crystal	symmetry	case	theory	result
Cr0.5Mn0.5Si	P213	random alloy	r2SCAN	alloy mixing energy E<sub>mix</sub> -3.2 meV/atom; ΔH<sub>mix</sub>/[x(1 − x)] -0.026 eV per shared site; spin magnetisation per atom 0.74 μ_B/atom; mass per unit volume 5.66 g cm⁻³; excess volume over the linear Vegard interpolation between end members -0.9 %
Al<sub>0.5</sub>Sc<sub>0.5</sub>F<sub>3</sub>	#167	disordered solid solution	r2SCAN	alloy mixing energy E<sub>mix</sub> 18.3 meV/atom; ΔH<sub>mix</sub>/[x(1 − x)] 0.292 eV per shared site; mass per unit volume 3.06 g cm⁻³; excess volume over the linear Vegard interpolation between end members -4.5 %